DFT results

Within transition-state theory on r²SCAN+rVV10, the reaction O-H* + Hf(MeCp)2Me(OMe) → O-Hf(MeCp)2(OMe)* + CH4 (Hf(MeCp)2Me(OMe) = methoxo(methyl)bis(methylcyclopentadienyl)hafnium) at a full inhibitor layer of acetic acid (bound by AcOH + OH* → C2H3O2* + H2O; 3.4 per nm²), less one molecule per cell, on a-SiO$_2$ with a surface OH coverage of 4.1 per nm² (surface cell area 1.45 nm², p = 10 Pa) (remark: not checked against measurements; one patch of a glass that a learned potential made; the slab has a lower form; with estimated vibrations) is found to have a log10 of the net turnover frequency in s⁻¹ at 150 °C, neglecting competing reactions of -2.5, a log10 of the net turnover frequency in s⁻¹ at 250 °C, neglecting competing reactions of -2.4 and a log10 of the net turnover frequency in s⁻¹ at 350 °C, neglecting competing reactions of -2.3.
Within transition-state theory on r²SCAN+rVV10, the reaction [C4H9S]* + AlMe3 → Me* + [C4H9S]AlMe2* (AlMe3 = trimethylaluminium) at a full inhibitor layer of butanethiol (bound by BuSH → C4H9S* + ½ H2; 5.7 per nm²), less one molecule per cell, on bare Ru(0001) (1.57 nm² cell, gas at 10 Pa) (remark: not checked against measurements; from a constrained structure, not a true saddle; the product can fall back, so it assumes a further step that takes 1 s; the separated products may be too high; the top may be a constrained point on the way into the layer; with estimated vibrations) is found to have a log10 of the net turnover frequency in s⁻¹ at 150 °C, neglecting competing reactions of -2.3, a log10 of the net turnover frequency in s⁻¹ at 250 °C, neglecting competing reactions of -4.6 and a log10 of the net turnover frequency in s⁻¹ at 350 °C, neglecting competing reactions of -6.1.
Within transition-state theory on r²SCAN+rVV10, the reaction MeSO3H → CH3SO3* + H* (MeSO3H = methanesulfonic acid) on non-crystalline Si$_3$N$_4$ with 4.3 surface NH$_2$ and 4.3 surface NH per square nanometer (surface cell area 1.16 nm², p = 10 Pa) (remark: this method missed its lab check on sticking probabilities; its edge-sharing tetrahedra may be unusually reactive; no saddle was found; one patch of a glass that a learned potential made; the product can fall back, so it assumes a further step that takes 1 s; the slab has a lower form) is found to have a log10 of the net turnover frequency in s⁻¹ at 150 °C, neglecting competing reactions of 4.4, a log10 of the net turnover frequency in s⁻¹ at 250 °C, neglecting competing reactions of 3.3, a log10 of the net turnover frequency in s⁻¹ at 350 °C, neglecting competing reactions of 0.6 and a log10 of the net turnover frequency in s⁻¹ at 450 °C, neglecting competing reactions of -1.4.